harmonic transition-state theory on rev-vdW-DF2 predicts that the reaction CH₃C(C)C(C)CHCHCC* + O* → CH₂C(C)C(C)CHCHCC* + OH* on the Ru(0001) surface (remark: this method missed its lab check on barriers) has a log₁₀(k1/s⁻¹), forward step, per site with θ = 1 for each adsorbed reactant, T = 200 °C of -0.2, a log₁₀(k1/s⁻¹), forward step, per site with θ = 1 for each adsorbed reactant, T = 300 °C of 2.1, a log₁₀(k1/s⁻¹), forward step, per site with θ = 1 for each adsorbed reactant, T = 400 °C of 3.6 and a log10 of the reverse rate constant in s⁻¹ at 300 °C, per site at unit coverages of 7.2.

harmonic transition-state theory on rev-vdW-DF2 gives *CH₃N(C)CHCH(O)N(CH)CH₃ → *CH₃N(C)CH(O)CHN(C)CH₃ + *H over Co(0001) (remark: this method missed its lab check on barriers) a log₁₀ of the forward rate constant kf (s⁻¹) at 200 °C of 12.3, a log₁₀ of the forward rate constant kf (s⁻¹) at 300 °C of 12.5, a log₁₀ of the forward rate constant kf (s⁻¹) at 400 °C of 12.6 and a log10 of the reverse rate constant in s⁻¹ at 300 °C, per site at unit coverages of 6.5.

harmonic transition-state theory on r2SCAN+rVV10//rev-vdW-DF2 gives *CFO → *CO + *F over Ir(111) (remark: the same calculation in rev-vdW-DF2 missed its lab check on barriers) a log₁₀ of the forward rate constant kf (s⁻¹) at 200 °C of 9.6, a log₁₀ of the forward rate constant kf (s⁻¹) at 300 °C of 10.3, a log₁₀ of the forward rate constant kf (s⁻¹) at 400 °C of 10.8 and a log10 of the reverse rate constant in s⁻¹ at 300 °C, per site at unit coverages of 3.0.

harmonic transition-state theory on rev-vdW-DF2 predicts that H atom transfer from adsorbed AlH(CH₃)Cl to the Al-terminated Al₃Ti(110) surface, leaving Al(CH₃)Cl* (remark: this method missed its lab check on barriers) has a log₁₀ of the forward rate constant kf (s⁻¹) at 200 °C of 10.0, a log₁₀ of the forward rate constant kf (s⁻¹) at 300 °C of 10.7, a log₁₀ of the forward rate constant kf (s⁻¹) at 400 °C of 11.2, a log10 of the reverse rate constant in s⁻¹ at 300 °C, per site at unit coverages of 10.3 and a log10 of the fraction of gas-phase collisions with the surface that lead to reaction at 300 °C of 0.0.

harmonic transition-state theory on r2SCAN+rVV10//rev-vdW-DF2 predicts that the dissociation of Mo(NH)(OH)Cl* into Mo(OH)Cl* and NH* on Mo/N-terminated β-Mo₂N(001) (remark: the same calculation in rev-vdW-DF2 missed its lab check on barriers; a much lower path may exist) has a log₁₀ of the forward rate constant kf (s⁻¹) at 200 °C of -1.3, a log₁₀ of the forward rate constant kf (s⁻¹) at 300 °C of 1.1, a log₁₀ of the forward rate constant kf (s⁻¹) at 400 °C of 2.8 and a log10 of the reverse rate constant in s⁻¹ at 300 °C, per site at unit coverages of 3.1.

harmonic transition-state theory on r2SCAN+rVV10//rev-vdW-DF2 predicts that CH₃CH₂CH₂CH₃(ads) → CH₃CH₂CH₂CH₂(ads) + H(ads) on TiN(100) with mixed N/Ti termination (remark: the same calculation in rev-vdW-DF2 missed its lab check on barriers) has a log₁₀ of the forward rate constant kf (s⁻¹) at 200 °C of -2.9, a log₁₀ of the forward rate constant kf (s⁻¹) at 300 °C of -0.4, a log₁₀ of the forward rate constant kf (s⁻¹) at 400 °C of 1.4, a log10 of the reverse rate constant in s⁻¹ at 300 °C, per site at unit coverages of 6.7 and a log10 of the fraction of gas-phase collisions with the surface that lead to reaction at 300 °C of -11.7.

harmonic transition-state theory on rev-vdW-DF2 gives *NH₂N → *NHN + *H over W(110) (remark: this method missed its lab check on barriers) a log₁₀ of the forward rate constant kf (s⁻¹) at 200 °C of 3.2, a log₁₀ of the forward rate constant kf (s⁻¹) at 300 °C of 5.0, a log₁₀ of the forward rate constant kf (s⁻¹) at 400 °C of 6.3 and a log10 of the reverse rate constant in s⁻¹ at 300 °C, per site at unit coverages of -2.1.

harmonic transition-state theory on optB88-vdW//rev-vdW-DF2 predicts that the reaction Ti(Cp)* → Ti* + (Cp)* on Al-terminated γ-TiAl(110) (remark: the same calculation in rev-vdW-DF2 missed its lab check on barriers) has a log₁₀ of the forward rate constant kf (s⁻¹) at 200 °C of -12.3, a log₁₀ of the forward rate constant kf (s⁻¹) at 300 °C of -7.9, a log₁₀ of the forward rate constant kf (s⁻¹) at 400 °C of -4.8 and a log10 of the reverse rate constant in s⁻¹ at 300 °C, per site at unit coverages of 9.8.

harmonic transition-state theory on r2SCAN+rVV10//rev-vdW-DF2 predicts that H atom transfer from adsorbed SiHI₂ to the Si-terminated NiSi₂(111) surface, leaving SiI₂* (remark: the same calculation in rev-vdW-DF2 missed its lab check on barriers; a reactant or product has no intact minimum) has a log₁₀ of the forward rate constant kf (s⁻¹) at 200 °C of 5.7, a log₁₀ of the forward rate constant kf (s⁻¹) at 300 °C of 7.0 and a log₁₀ of the forward rate constant kf (s⁻¹) at 400 °C of 8.0.

harmonic transition-state theory on RPBE//rev-vdW-DF2 gives the splitting of adsorbed CH₃NH₂ into adsorbed CH₃NH and one hydrogen adatom on the nitrogen-terminated (101̄1) plane of epsilon-phase TaN a log₁₀ of the forward rate constant kf (s⁻¹) at 200 °C of 5.2, a log₁₀ of the forward rate constant kf (s⁻¹) at 300 °C of 6.5, a log₁₀ of the forward rate constant kf (s⁻¹) at 400 °C of 7.4, a log10 of the reverse rate constant in s⁻¹ at 300 °C, per site at unit coverages of -1.9 and a log10 of the fraction of gas-phase collisions with the surface that lead to reaction at 300 °C of -0.2.

harmonic transition-state theory on optB88-vdW//rev-vdW-DF2 gives cyclo[CCCH(O)CCHCH]_ad → CCHCHCCCHO_ad on the (111) surface of Mo (remark: the same calculation in rev-vdW-DF2 missed its lab check on barriers) a log₁₀ of the forward rate constant kf (s⁻¹) at 200 °C of 10.2, a log₁₀ of the forward rate constant kf (s⁻¹) at 300 °C of 10.7, a log₁₀ of the forward rate constant kf (s⁻¹) at 400 °C of 11.1 and a base-10 logarithm of the reverse reaction rate constant in s⁻¹ at 300 °C of -0.5.

harmonic transition-state theory on rev-vdW-DF2 predicts that the reaction SiCl2* → SiCl* + Cl* on Si-terminated C54-TiSi2(111) precovered with 17.6 Si per nm² (1.36 nm² cell) (remark: this method missed its lab check on clean surfaces' barriers; the surface itself rearranges; the layer rearranges into a lower form than its reference; the layer has a lower arrangement that the search missed; the search may have missed a lower arrangement of the layer) has a log₁₀ of the forward rate constant kf (s⁻¹) at 200 °C of 4.5, a log₁₀ of the forward rate constant kf (s⁻¹) at 300 °C of 5.9 and a log₁₀ of the forward rate constant kf (s⁻¹) at 400 °C of 7.0.